First-principles data

[r2SCAN+rVV10] substrate-free ultrathin film of anatase-type TiO2 (parent space group I41/amd, (100) orientation, 8 cation layers), 2×1 supercell of 72 Å², on each face 2 O sites each replaced by 2 Cl (remark: not checked against measurements; these methods wrongly put other TiO2 phases below rutile): energy relative to bulk rutile (P42/mnm) and free HCl and H2O at 0 K = 104.0 meV per cation, E_rel of the parent bulk (ref. bulk rutile, P42/mnm) = -4.3 meV per cation